Calculated properties

Compound  Space group  Method  Frequency of the highest polar LO mode [cm-1]
C4H2N5O6Rb  Pc, monoclinic  r2SCAN and r2SCAN+rVV10  3254